Simulation summary

[HSE06 on r2SCAN geometries] Sb-doped CdTe (F-43m, 9.0×10²⁰ cm⁻³, 6.25% of Te sites substituted), periodic doping, neutral charge state, lattice vectors held at pristine r2SCAN+rVV10 values, SOC off (remark: this method missed its lab check): calculated doping-induced band gap change between the host-like band edges = -0.140 eV
[r2SCAN+rVV10//rev-vdW-DF2] the reaction HfF4(g) + 1/2 H2(g) + NH3(g) → HfN(s) + 4 HF(g) (remark: this method missed its lab check, putting depositions too far uphill): ZPE-uncorrected reaction energy (electronic energies only) = 3.67 eV, reaction free energy at 200 °C with each gas at 1 bar = 2.83 eV, reaction free energy at 300 °C with each gas at 1 bar = 2.66 eV, reaction free energy at 400 °C with each gas at 1 bar = 2.49 eV
[r2SCAN ΔSCF on r2SCAN+rVV10 geometries] hydroxylated bixbyite Y2O3(111), with 3.1 bridging OH per nm², Cl atom (in ClMoO2; bonded to Mo, and to Y of the surface) of reacted MoO2Cl2 (split into ClMoO2 (on O and Y) and Cl (on Y)), coverage 0.52 per nm² (remark: its lab check passed, but had no case like this; other products may be lower): binding energy E_b of the chlorine 2p3/2 level with respect to the vacuum level of the surface without adsorbates (calibrated to one measured line) = 202.62 eV
[BEEF-vdW on rescaled rev-vdW-DF2 geometries] single Nb_Si defect 0.4 Å beneath the Si-terminated TaSi2(10-12) surface (remark: the same calculation in rev-vdW-DF2 missed its lab check on pure metals): ΔE_sub (Nb from Nb(s), Si to Si(s)) = 1.53 eV, impurity segregation energy, E(this site) − E(same site type 4.2 Å deep) = -0.34 eV
[DFT (r2SCAN)] In-Zn-O in the amorphous phase (In:Zn at. ratio 2:1), Zn atom (bonded to 4 O; 3.88 Å from the defect) at interstitial H (charge +1; as a hydroxyl; nearest metals In at 2.6 Å, In at 2.7 Å, In at 3.0 Å, In at 3.1 Å and In at 3.1 Å) (remark: not checked against measurements; a learned potential made the glass; includes a lasting rearrangement of the glass; without the cell's charged background, about 0.2 eV higher per unit of positive charge; with the core hole its sign may differ): initial-state Zn 1s binding energy relative to the average for zinc in the defect-free film = -0.03 eV, initial-state Zn 1s core-level binding energy shift relative to the same atom in the defect-free structure = -0.04 eV
[r2SCAN+rVV10] Janus monolayer of SnS-type SnSiSe2 with the SiSe half above and the SnSe half below, coherent reversal path at constant lattice, transition-state structure (remark: not checked against measurements): min. Sn-Se bond length (Sn CN 5) = 2.64 angstrom, longest Sn–Se bond length (5-fold coordinated Sn) = 3.36 angstrom, min. Si-Se bond length (Si CN 5) = 2.38 angstrom, longest Si–Se bond length (5-fold coordinated Si) = 3.49 angstrom
[DFT-PBEsol] tantalum (Ta) (space group Im-3m), randomly distributed substitutional I on Ta sites, defect-to-lattice-site ratio 6.0:100: root mean square deviation (RMSD) of atomic positions from the lattice sites = 0.07 angstrom, largest eigenvalue of the strain tensor relative to the volume-matched perfect crystal, in any cell, accurate to within 2 points = 0.3 %
[hybrid DFT (HSE06)] alpha-Al2O3 (space group R-3c), Ge on Al's site next to Hf on Al's site, charge -1, spin 1/2, about C3 symmetry, nucleus: O with 3 Al at 1.81 to 1.91 Å and 1 Ge at 2.01 Å, 2.01 Å from the atom with the most spin, mean of 3 alike: Fermi contact hyperfine coupling a_iso of ¹⁷O = -44.9 MHz, ¹⁷O dipolar hyperfine coupling T (A∥ = a_iso + 2T) = -10.2 MHz, eQV_zz/h at the ¹⁷O nucleus = -1.97 MHz, electric field gradient asymmetry parameter = 0.85, Voronoi spin population of the atom = 0.064 electrons, PAW-sphere s spin population of the atom = 0.005 electrons
[r2SCAN + one-dimensional multiphonon theory with HSE06 coupling] rutile germanium dioxide (space group P4_2/mnm), tungsten atom occupying a germanium lattice site, total spin moment of 1 μB in the +1 charge state and 2 μB in the 0 charge state (remark: one charge would lose its carrier to a band; other routes probably dominate; depends on where the coupling is taken; such values missed their lab check badly, and real capture can be far faster): direct non-radiative multiphonon capture cross-section for electrons at 300 K, defect initially in charge state +1 = 2.3e-22 cm²
[RPBE//r2SCAN+rVV10] (101) face of α-cristobalite (SiO2) bearing 4.9 single silanols (≡Si–OH) per square nanometre, reaction O-SnMe(NMe2)2* + NH3 → O-SnMe(NH2)(NMe2)* + HNMe2 (co-reactant's ligand exchange; following O-H* + SnMe(NMe2)3 → O-SnMe(NMe2)2* + HNMe2; the grafted Sn is bonded to one O of the surface), 1.63 nm² supercell (remark: r2SCAN+rVV10 missed its lab check on barriers; a barrierless path may exist): ΔE‡ relative to the adsorbed reactants = 0.89 eV, relative energy of the TS (separated reactants = 0) = 0.54 eV, reverse barrier from the adsorbed products = 0.65 eV, overall E_a (max. rise from any state to a later state, incl. desorption) = 0.89 eV
[r2SCAN+rVV10] free-standing (011) slab of polar orthorhombic (Pca21) HfO2 with 8 cation layers, polar axis along c, 3 O per surface replaced by 2 F each, per 37 Å² cell (remark: not checked against measurements): relaxation of the metal-layer spacing d_1,2 compared with the bulk crystal (first layer on the positive side of the polarization) = -11.0 %, relaxation of the metal-layer spacing d_2,3 compared with the bulk crystal (first layer on the positive side of the polarization) = 8.1 %, relaxation of the metal-layer spacing d_3,4 compared with the bulk crystal (first layer on the positive side of the polarization) = 1.8 %, relaxation of the metal-layer spacing d_4,5 compared with the bulk crystal (first layer on the positive side of the polarization) = 1.2 %, relaxation of the metal-layer spacing d_5,6 compared with the bulk crystal (first layer on the positive side of the polarization) = -0.5 %, relaxation of the metal-layer spacing d_6,7 compared with the bulk crystal (first layer on the positive side of the polarization) = 10.4 %
[ωB97X-D3(BJ)] the transition state of the gas-phase abstraction Cu(P(CH3)3)(acac) + OH → Cu(CH3C(O)CHC(CH2)O)(P(CH3)3) + H2O, doublet path; acac: acetylacetonate: modulus of the imaginary frequency ω‡ = 1329 cm-1, C–O distance for the extra bond between the two reactants = 2.48 angstrom, Mayer bond index of the additional C–O bond joining the two reactants = 0.13, sum of Hirshfeld atomic charges Σq over the fragment from reactant 1 = 0.14 e, integrated spin density on the atoms of reactant 1 = 0.40
[r2SCAN+rVV10//rev-vdW-DF2] reaction of adsorbed CH3CH2OH with adsorbed F to give adsorbed CH3CH2O and adsorbed HF on Rh(111) pre-covered with 9.9 F atoms per nm², surface cell area 1.01 nm² (remark: not checked against measurements; an adsorbed state may be short-lived; the slab's lower magnetic state isn't used): surface reaction energy ΔE, each adsorbate in its own cell = -0.45 eV
[PBEsol (partly with r2SCAN force constants) + T-matrix and Boltzmann transport] rutile SnO2 (space group P42/mnm), C on O's site, charge -1, 1 unpaired electron, no free-carrier scattering, 1e20 defects/cm³, averaged over directions (remark: the same calculation in r2SCAN missed its lab check on dopants that give free carriers; the defect's scattering is probably a little low; leaves out scattering by the defect's spin or reorientation): lattice thermal conductivity at 300 K with defect scattering from force-constant changes only = 34.5 W/(m K)
[DD-PBE0 on HSE06 geometries] monoclinic ZrO2 (space group P21/c), Hf on Zr's site next to Ti on Zr's site, charge -2, spin 1, about C1 symmetry, nucleus: O with 2 Zr at 1.98 to 2.06 Å and 1 Ti at 2.15 Å, 2.15 Å from the atom with the most spin: Fermi contact hyperfine coupling a_iso of ¹⁷O = 3.20 MHz, ¹⁷O dipolar hyperfine coupling T (A∥ = a_iso + 2T) = 0.34 MHz, eQV_zz/h at the ¹⁷O nucleus = -0.57 MHz, Voronoi spin population of the atom = 0.040 electrons
[HISS] wurtzite gallium nitride (space group P6_3mc), complex formed by a gallium vacancy and a germanium atom occupying a gallium lattice site, total spin moment of 2 μB in the 0 charge state and 1 μB in the -1 charge state: mass-weighted atomic displacement between the relaxed 0 and -1 charge states = 1.71 amu^½ Å, largest atomic displacement between the 0 and -1 charge states = 0.11 angstrom